Computed values

polar orthorhombic (Pca21) HfO2 with La on 6.25% of the cation sites and V on 6.25% of the cation sites, stress-free, one quasi-random Hf28La2V2O64 cell, uniform polarization reversal through the tetragonal structure; LDA (remark: not checked against measurements; the tetragonal structure is distorted); energy barrier for polarization reversal: 23.7 meV per formula unit; energy of the switched state relative to the initial state, with the dopant sites unchanged: -3.5 meV per formula unit; ½ΔP on switching, c-axis component: 48.6 μC cm⁻²
restructured clean β-Si3N4(0001) after N-to-Br exchange of 0.7 N nm⁻² at 3 Br per N removed, reaction N(surface) + 3/2 Br2(g) → 3 Br(surface) + 1/2 N2(g), surface area of 1.50 nm² per cell; r2SCAN+rVV10 (remark: not checked against measurements; a rebuilt layer, which a real surface needn't reach; its edge-sharing tetrahedra may be unusually reactive); cumulative average reaction energy up to this coverage, starting from zero: -7.03 eV
In-Ga-Zn oxide (amorphous, 3:1:2 metal atomic ratio), O atom (bonded to 1 In and 2 Ga; 2.90 Å from the defect) at an O vacancy (charge 0; the missing O was bonded to 2 In, 1 Ga and 1 Zn; nearest metals In at 1.7 Å, Ga at 1.8 Å, In at 2.7 Å, Zn at 2.7 Å and Ga at 3.6 Å); r²SCAN (remark: such values missed their lab check; a learned potential made the glass); ¹⁷O C_Q: 5.29 MHz; electric-field-gradient (EFG) asymmetry η: 0.88
Si3Ge (space group P-4m2) in which As replaces 0.521% of the Si atoms (1.9×10²⁰ cm⁻³), ordered alloy host, neutral dopants in a periodic supercell, site with 2 Si and 2 Ge neighbors, lattice fixed at undoped r2SCAN values, C_2v site, without spin-orbit coupling; TASK on r2SCAN geometries (remark: not checked against measurements; another form is close in energy, and other methods may prefer it); doped-to-undoped band velocity ratio at the Fermi surface, corrected for supercell band folding: 0.98; band-unfolding weight on the Fermi surface: 96 %; As character of the band at the Fermi surface: 1.5 %; replaced-atom character of the undoped band at the Fermi surface: 0.4 %
Si impurity at the bcc W Σ9 (114)[1-10] symmetric tilt GB, substitutional (W replaced), solute loading 1.17 atoms per nm²; PBEsol + SOC + Landauer transport (remark: the same calculation in r2SCAN missed its lab check on pure metals' clean boundaries; may not be converged); increase in resistance-area product over the clean boundary: -0.050 fΩ m²; RA: 1.55 fΩ m²; mean electron reflectance: 55.6 %; areal Landauer conductance: 0.3588 ×10¹⁵ S/m²
indium gallium oxide (amorphous, 1 In per 2 Ga), Ga atom (bonded to 5 O; 3.19 Å from the defect) at interstitial H (charge -1; as a hydroxyl; nearest metals Ga at 2.5 Å, Ga at 2.6 Å, In at 2.7 Å, In at 3.2 Å and Ga at 3.2 Å); r²SCAN (remark: such values missed their lab check; a learned potential made the glass; metals trap two of the electrons, and in HSE06 such forms are almost never as stable as charge +1); ⁷¹Ga quadrupole coupling constant (C_Q): 14.4 MHz; electric-field-gradient (EFG) asymmetry η: 0.50
Ce-substituted Pca2₁ ZrO2, 12.5% of cation sites, (111) film, 0% biaxial strain, one Zr28Ce4O64 SQS, lowest-barrier unconstrained switching path found, 32 f.u.; PBEsol (remark: not checked against measurements); energy barrier for polarization reversal: 18.8 meV per formula unit
c-boron nitride, complex of a B-site vacancy and Mg at the B position, in the most stable geometry along its diffusion pathway; PBEsol (remark: the pair may not be bound; not checked against measurements); lowest of the three principal elastic dipole components, charge -4, Fermi level pinned to the VBM (positive = lattice dilation): 33.6 eV; middle of the three eigenvalues of the elastic dipole P, charge state q = -4, Fermi level pinned at the VBM, P > 0 for expansion: 34.8 eV; most positive principal value of the elastic dipole tensor for charge state -4, Fermi level pinned at the VBM (positive for an expansive defect): 35.4 eV
vanadium nitride (space group P-6m2), vacancy-mediated Si diffusion, substitutional on the V site, paired with a V vacancy, chemical potentials limited by the elemental phases or spontaneous vacancy formation, competing compounds neglected; optB86b-vdW on r2SCAN geometries (remark: the same calculation in r2SCAN missed its lab check; a structure wasn't relaxed in its final electronic state; diffusion in real samples may be far faster); Q with thermal equilibrium vacancies (V-rich limit): 6.76 eV; Q with thermal equilibrium vacancies (N-rich limit): 4.02 eV
gaseous PtCp2, name: bis(cyclopentadienyl)platinum; G0W0@ωB97X-D3(BJ)//ωB97X-D3(BJ) (remark: not checked against measurements); binding energy of the occupied level numbered 1 from the HOMO, degenerate sets counted once: 6.7 eV; binding energy of the occupied level numbered 2 from the HOMO, degenerate sets counted once: 8.3 eV; binding energy of the occupied level numbered 3 from the HOMO, degenerate sets counted once: 8.6 eV; binding energy of the occupied level numbered 4 from the HOMO, degenerate sets counted once: 8.7 eV; binding energy of the occupied level numbered 5 from the HOMO, degenerate sets counted once: 9.2 eV; binding energy of the occupied level numbered 6 from the HOMO, degenerate sets counted once: 10.5 eV
V_O–H complex near the a-ZrO2/a-Al2O3 interface, depth in a-Al2O3 = 5.2 Å, relative to interface 1; r²SCAN (remark: one site in one model; one charge is only metastable; the glass itself may hold the carrier; the passivant doesn't stay bonded at the defect; includes a wider rearrangement of the stack; the same calculation in HSE06 missed its lab check); defect level (+2/+1) above E_V of a-ZrO2: -0.24 eV
ferroelectric Pca2_1 Hf0.5Zr0.5O2(001) film sandwiched between Ti-terminated TiN(111) electrodes under short-circuit conditions, 8 cation planes thick, ordered alloy, rock-salt TiN strained to fit the film, abrupt single-domain model, polarization counted from cubic fluorite, with Al in place of the metal of the electrode's first plane at its top interface, at the top electrode; r2SCAN+rVV10 (remark: this method missed its lab check; includes any change in the interface's bonding); eff. screening length: 0.050 Å
reaction of HCl with Sc(OH)F(H2O)–OSc(OH)2(H2O) (model compound for Sc2O3) that cleaves the Sc–O linkage in aqueous solution, 3 extra explicit H2O, [preassociated etchant] = 1 M, via initial coordination of the entering group to the metal; ωB97M-V/C-PCM//B3LYP-D4 (remark: this method missed its lab check; the change with temperature is unreliable; the metal has fewer neighbors than in many solids, so may react far more easily than its film; the metal may hold too few waters; ωB97M-V's barriers on metals are below measured ones; forms with a further bridge, which can be much lower, were left out); log₁₀(k_TST/s⁻¹) per bond (80 °C, [preassociated etchant] = 1 M): 4.0
interstitial H in amorphous In-Sn-O with an In/Sn atomic ratio of 5/1, E_F at CBM, ½H2 as reference state, 155-atom structure no. 2; HSE06 (relaxed in HSE06) (remark: a learned potential made the glass; not checked against measurements; corrected for the glass's own relaxation); site-minimum formation energy, charge +1: -1.80 eV
α-quartz SiO2 (space group P3221), Hf on Si's site next to S on O's site, charge +3, spin 1/2, about C1 symmetry, nucleus: O with 1 Si at 1.66 Å and 1 Hf at 1.89 Å, 2.93 Å from the atom with the most spin; r2SCAN on HSE06 geometries; quadrupolar coupling constant χ of oxygen-17: -2.81 MHz; N↑ − N↓ in the atom's Voronoi cell: 0.022 electrons
oxygen-doped SiGe (F-43m) with a dopant concentration of 7.3×10²⁰ atoms/cm³ (3.12% of the silicon replaced), ordered alloy at its undoped r2SCAN lattice constants, regularly spaced neutral dopants with local 3m symmetry; r²SCAN (remark: not checked against measurements; another form is close in energy, and other methods may prefer it); average O nearest-neighbor distance: 2.287 Å; shortest distance from O to an atom in its first coordination shell: 2.048 Å; largest distance from O to a nearest neighbor: 3.004 Å; O displacement from the substitutional site: 0.70 Å; average first-nearest-neighbor (1NN) distance at the host site prior to substitution: 2.402 Å; average relative lattice constant change expected on relaxing the supercell: -0.326 %
gallium zinc oxide (amorphous, 1 Ga per 1 Zn), Zn atom (with a share of the trapped electrons; neighbours O at 1.93, 2.10 and 2.25 Å; nearest metal Ga at 2.35 Å; 5.42 Å from the defect) at interstitial H (charge -1; as a hydroxyl; nearest metals Zn at 2.5 Å, Ga at 2.6 Å, Ga at 2.6 Å, Zn at 2.7 Å and Zn at 2.9 Å); r2SCAN ΔSCF (remark: not checked against measurements; a learned potential made the glass; metals trap two of the electrons; without the cell's charged background, about 0.2 eV higher per unit of positive charge); zinc 2p core-level binding energy minus its mean value in the film without defects: 0.03 eV
Ta((CH3)3CN)(N(CH3)2) adsorbed on Al-terminated Al3Ta(110) precovered with 17.2 Al per nm², in-plane cell area 1.4 nm²; rev-vdW-DF2 (remark: the surface itself rearranges); total net Bader charge summed over the adsorbate atoms: -1.65 e; ΔΦ_ads: -0.79 eV; ω_max of the adsorbate (harmonic): 3020 cm-1
nickel monoaluminide (space group Pm-3m), vacancy-mediated Y diffusion, starting from Y_Ni + V_Ni, lowest-energy pair with Y moved to the Al site; r²SCAN (remark: not checked against measurements; an upper bound; activation energies built on it missed their lab check); E_m (3D): 2.78 eV; highest saddle-point energy for solute jumps, relative to the most stable solute–vacancy pair: 0.78 eV
the gas-phase dissociative ionization e⁻ + MgCp(NHtBu) → Mg(NHtBu)⁺ (rearranged) + Cp + 2 e⁻; r2SCAN-D4//ωB97X-D3(BJ) (remark: not checked against measurements); thermochemical onset at 0 K: 10.08 eV
indium gallium oxide (amorphous, 2 In per 1 Ga), In atom (bonded to 6 O; 4.00 Å from the defect) at interstitial H (charge +1; as a hydroxyl; nearest metals In at 2.6 Å, In at 2.6 Å, In at 2.8 Å, Ga at 2.8 Å and Ga at 3.0 Å); r²SCAN (remark: not checked against measurements; a learned potential made the glass; without the cell's charged background, about 0.2 eV higher per unit of positive charge; with the core hole its sign may differ); initial-state In 1s core-level binding energy shift relative to the In average in the defect-free film: 0.15 eV; ΔE_B(In 1s, initial state) with respect to the same site in the defect-free cell: -0.02 eV
rutile germania (space group P4_2/mnm), Cr at the Ge position, most favourable atomic arrangement for each defect charge; r²SCAN (remark: the supercell may bias an open shell's anisotropy; not checked against measurements); dE_f/dε for biaxial strain in the (001) plane, tension positive, q = 0: 13 meV/%; slope of defect formation energy vs. axial tensile strain, uniaxial stress in the [100] direction, q = 0: 3 meV/%
clean Al(111) single-crystal surface, ordered monolayer of the thiol C10H5F17S (R-SH → RS* + ½ H2, R = 1H,1H,2H,2H-perfluorodecyl), 3.63 molecules/nm², 1 per cell; BEEF-vdW on rev-vdW-DF2 geometries (remark: not checked against measurements; a thicker slab binds a little more weakly); reaction energy per molecule relative to the uncoated surface and gas-phase molecules (negative = favorable): -1.85 eV
reaction of H3PO4 with Ga(OH)2(H2O)–OGa(OH)2(H2O) (model compound for Ga2O3) that cleaves the Ga–O linkage in aqueous solution, extra explicit waters: 3, etchant: 1 M, path: new group binds to the metal first; ωB97M-V/SMD//B3LYP-D4 (remark: this method missed its lab check; the change with temperature is unreliable; the metal has fewer neighbors than in many solids, so may react far more easily than its film; the metal may hold too few waters; ωB97M-V's barriers on metals are below measured ones; forms with a further bridge, which can be much lower, were left out); effective activation Gibbs energy at 80 °C (maximum rise above the lowest preceding minimum, reactants included): 28.9 kJ mol⁻¹; log10(k_Eyring/s⁻¹) per bond at 80 °C with 1 mol/L etchant: 8.6; effective activation Gibbs energy at 160 °C (maximum rise above the lowest preceding minimum, reactants included): 29.7 kJ mol⁻¹; log10(k_Eyring/s⁻¹) per bond at 160 °C with 1 mol/L etchant: 9.4